crystal & symmetry & system & method & remark & result \\
\hline
Nb3Au & Pm-3n & Sc(Au) center, 1 in 8 & r²SCAN & - & N(E) within ~0.4 eV of E_F 1.105 states/eV per atom \\
Ti3Ag2 & I4/mmm & - & optB88-vdW & - & N(E) within ~0.4 eV of E_F 1.126 states/eV per atom \\
ordered Hg0.5Zn0.5Se & P1 & neutral V(Se) center (site 3 of 4), 32-atom cell, from the pure elements & PET-OMAD-S (machine-learned potential) & - & ΔE_f 1.68 eV \\
CaMgSb2 & - & (100) film, about 9 Å thick ({100} on the underlying tetragonal axes), with Cd for the outermost Mg & HSE06 & - & ionisation energy 4.14 eV \\
hexagonal tungsten disilicide & - & Fe(W) center, 1 in 9 & PBEsol & - & energy of substitution 0.88 eV \\
HfTi2SiO8 & P2 & neutral V(Ti) center (site 2 of 2), 24-atom cell & PBEsol & - & cell spin magnetic moment 4 μ_B; largest atomic spin magnetic moment 0.607 μ_B \\
MnFe2Ni3 & C2/m & - & PET-OMat-S (machine-learned potential) & - & V/N 11.3 Å³ per atom \\
LiBaBi & P4/nmm & (100) slab, 14.9 Å film & PBEsol & - & calculated band-gap energy 0.71 eV \\
TiPd2In & Fm-3m & (110) surface, 6.7 Å film & r²SCAN & - & N(E) within ~0.2 eV of E_F 0.777 states/eV per atom \\
GeHfO3 & R3m & - & SevenNet-0 (machine-learned potential) & - & formation enthalpy -2.56 eV atom⁻¹ \\
RuRh2 & I4/mmm & (001) slab, 11.3 Å film & HISS & doubtful: it includes the strain energy of another functional's geometry & surface energy per unit area 2.60 J/m² \\
MgZn5S5Te & P3m1 & neutral S vacancy (site 1 of 5), 48-atom cell, from the pure elements & HSE06 & doubtful: it includes the strain energy of another functional's geometry & ΔE_f 4.05 eV \\